CuCdAsO4 (#63) was studied in r2SCAN, where its total magnetic moment per atom equals 0.0 μB per atom.
Sc5Se4 (#87) was studied in r2SCAN, where its volume per atom equals 23 A^3/atom.